DFT results

* β-ZrF$_4$(100) slab, ligand transfer F* + AlCl(CH3)2 → Cl* + AlF(CH3)2, which hands Cl to a top Zr atom (originally bonded to 6 F), periodic surface cell, 1.54 nm² in area: rev-vdW-DF2//r²SCAN+rVV10 (remark: not checked against measurements) energy of the deepest minimum found relative to the separated reactants -1.62 eV, ΔE (most strongly bound state found → separated products) 1.65 eV
* amorphous AlOF, ligand transfer F* + AlCl3 → Cl* + AlFCl2, which hands Cl to a top Al atom (originally bonded to 4 F and 2 O), periodic surface cell, 1.39 nm² in area: rev-vdW-DF2//r²SCAN+rVV10 (remark: not checked against measurements; one site of one small amorphous model; the starting site has a lower form) energy of the deepest minimum found relative to the separated reactants -1.90 eV, ΔE (most strongly bound state found → separated products) 1.98 eV
* ScF$_3$(100) (6-fold coordinated site), ligand transfer F* + SiCl4 → Cl* + SiFCl3, which hands Cl to a top Sc atom (originally bonded to 6 F), periodic surface cell, 1.62 nm² in area: rev-vdW-DF2//r²SCAN+rVV10 (remark: not checked against measurements) energy of the deepest minimum found relative to the separated reactants -1.01 eV, ΔE (most strongly bound state found → separated products) 0.66 eV
* α-AlF3(01-12) at its fivefold site, ligand transfer F* + SiHCl(CH3)2 → Cl* + SiHF(CH3)2, which hands Cl to a top Al atom (originally bonded to 5 F), 1.92 nm² cell: r²SCAN+rVV10 (remark: not checked against measurements) energy of the deepest minimum found relative to the separated reactants -1.73 eV
* ZnF$_2$ (110), ligand transfer F* + AlCl2(CH3) → Cl* + AlFCl(CH3), which hands Cl to a top Zn atom (originally bonded to 5 F), periodic surface cell, 1.65 nm² in area: rev-vdW-DF2//r²SCAN+rVV10 (remark: not checked against measurements) energy of the deepest minimum found relative to the separated reactants -2.88 eV, ΔE (most strongly bound state found → separated products) 2.33 eV
* amorphous HfOF$_2$, ligand transfer F* + SiHCl(CH3)2 → Cl* + SiHF(CH3)2, which hands Cl to a top Hf atom (originally bonded to 6 F), periodic surface cell, 1.39 nm² in area: rev-vdW-DF2//r²SCAN+rVV10 (remark: not checked against measurements; one site of one small amorphous model) energy of the deepest minimum found relative to the separated reactants -1.12 eV, ΔE (most strongly bound state found → separated products) 1.03 eV
* amorphous Al2O3 with 7.2 F per nm², ligand transfer F* + SiHCl(CH3)2 → Cl* + SiHF(CH3)2, which hands Cl to a top Al atom (originally bonded to 2 O and 2 F), 1.11 nm² cell: rev-vdW-DF2//r²SCAN+rVV10 (remark: not checked against measurements; one patch of a glass that a learned potential made; the surface is metastable, as it has a lower form) energy of the deepest minimum found relative to the separated reactants -1.12 eV, ΔE (most strongly bound state found → separated products) 1.01 eV
* LaF3(0001), ligand transfer F* + SiHCl(CH3)2 → Cl* + SiHF(CH3)2, which hands Cl to a top La atom (originally bonded to 9 F), 1.33 nm² cell: rev-vdW-DF2//r²SCAN+rVV10 (remark: not checked against measurements) energy of the deepest minimum found relative to the separated reactants -1.09 eV, ΔE (most strongly bound state found → separated products) 0.63 eV
* InF$_3$ (01-12), ligand transfer F* + BCl3 → Cl* + BFCl2, which hands Cl to a top In atom (originally bonded to 6 F), periodic surface cell, 1.17 nm² in area: r²SCAN+rVV10 (remark: not checked against measurements) energy of the deepest minimum found relative to the separated reactants -2.17 eV, ΔE (most strongly bound state found → separated products) 1.25 eV
* fluorinated β-Ga2O3(010), with 11.6 F per nm², ligand transfer F* + CCl4 → Cl* + CFCl3, which hands Cl to a top Ga atom (originally bonded to 3 F and 2 O), 1.37 nm² cell: HSE06-D3(BJ)//r²SCAN+rVV10 (remark: not checked against measurements; the surface is metastable, as it has a lower form) energy of the deepest minimum found relative to the separated reactants -1.16 eV
* MgF$_2$ (110), ligand transfer F* + SiCl2(CH3)2 → Cl* + SiFCl(CH3)2, which hands Cl to a top Mg atom (originally bonded to 5 F), periodic surface cell, 1.58 nm² in area: ωB97M-V//r²SCAN+rVV10 (remark: not checked against measurements) energy of the deepest minimum found relative to the separated reactants -1.50 eV
* surface-fluorinated monoclinic ZrO$_2$(-111) (F coverage: 18.0 atoms/nm²), ligand transfer F* + Al(C2H5)3 → C2H5* + AlF(C2H5)2, which hands C2H5 to a top Zr atom (originally bonded to 5 F and 3 O), periodic surface cell, 1.33 nm² in area: r²SCAN+rVV10 (remark: not checked against measurements; the starting site has a lower form; the surface is metastable, as it has a lower form) energy of the deepest minimum found relative to the separated reactants -1.93 eV, ΔE (most strongly bound state found → separated products) 2.01 eV
* β-PbF2(111), ligand transfer F* + SiHCl(CH3)2 → Cl* + SiHF(CH3)2, which hands Cl to a top Pb atom (originally bonded to 7 F), 1.35 nm² cell: RPBE//r²SCAN+rVV10 (remark: not checked against measurements) energy of the deepest minimum found relative to the separated reactants 0.43 eV
* LaCl$_3$ (10-10), ligand transfer Cl* + Sn(acac)2 → acac* + SnCl(acac), which hands acac to a top La atom (originally bonded to 8 Cl), periodic surface cell, 1.96 nm² in area: ωB97M-V//r²SCAN+rVV10 (remark: not checked against measurements) energy of the deepest minimum found relative to the separated reactants -2.25 eV, ΔE (most strongly bound state found → separated products) 1.48 eV
* HfF4(100), ligand transfer F* + Ti(NMe2)4 → NMe2* + TiF(NMe2)3, which hands NMe2 to a top Hf atom (originally bonded to 6 F), 1.52 nm² cell: RPBE//r²SCAN+rVV10 (remark: not checked against measurements) energy of the deepest minimum found relative to the separated reactants -0.28 eV, ΔE (most strongly bound state found → separated products) 0.01 eV
* amorphous HfO$_2$ with 6.7×10¹⁴ F atoms/cm², ligand transfer F* + Al(C2H5)3 → C2H5* + AlF(C2H5)2, which hands C2H5 to a top Hf atom (originally bonded to 5 F and 1 O), periodic surface cell, 1.19 nm² in area: r²SCAN+rVV10 (remark: not checked against measurements; one patch of a glass that a learned potential made; the surface is metastable, as it has a lower form) energy of the deepest minimum found relative to the separated reactants -2.04 eV, ΔE (most strongly bound state found → separated products) 2.16 eV